Crystal & Symmetry & System & Method & Result \\
\hline
RuNi2Pt2Pd & P4/mmm & +2% biaxial strain in the (001) plane & WC & N(E) within ~0.2 eV of E$_{F}$ 1.550 states/eV per atom; spin polarization near the Fermi level -39.17 %; largest atomic spin magnetic moment 0.550 μB \\
tetragonal Y$_{3}$Mg$_{2}$ & #123 & - & PET-MAD-S 1.6 (machine-learned potential) & V/N 29.0 Å^3/atom \\
MnCo2In & Fm-3m & - & HSE06 hybrid DFT & computed E$_{g}$ 0.00 eV \\
AgZnSbO4 & I-4 & - & HSE06 hybrid DFT & computed E$_{g}$^dir 2.368 eV \\
cubic SnPr$_{3}$ & #221 & - & GGA-PBEsol & ΔE$_{f}$ -0.51 eV/atom \\
triclinic C$_{6}$H$_{10}$Br$_{2}$HgN$_{2}$S$_{4}$ & #2 & at 6 GPa & rVV10 & directional harmonic mean hole mass ⟨1/m$_{h}$*⟩⁻¹ 1.809 mₑ \\
tetragonal Ta$_{2}$Si & #140 & -0.8% uniaxial strain along [100] & r2SCAN meta-GGA & V/N 16.0 Å^3/atom \\
monoclinic As$_{3}$N$_{5}$ & #15 & - & PBEsol+D3(BJ) & computed E$_{g}$ 1.76 eV \\